DFT results

Formula, Case, Theory, Remark, Result
atomic H adsorbed on amorphous SiO2 with 2.1 OSiMe3 and 2.1 OH per nm², areal density of adsorbates: 0.69 nm⁻², r2SCAN+rVV10, "not checked against measurements; one small patch, and a learned potential made the glass; the surface is metastable, as it has a lower form; at best metastable, as a reacted form is lower in r2SCAN+rVV10", "electronic adsorption energy ΔE_ads, exothermic negative -0.11 eV; adsorption energy using one-half the total energy of free H2 as the zero 2.22 eV"
Si-terminated TiSi(210) slab with SiI2 adsorbed (bulk axes b < c < a), -, RPBE//rev-vdW-DF2, the same calculation in rev-vdW-DF2 missed its lab check; a bond is so stretched that an adsorbate may be little more than its pieces, "adsorbate binding energy (negative = attractive) -1.73 eV; energy of formation from HI(g), SiH4(g) and H2(g) -1.76 eV"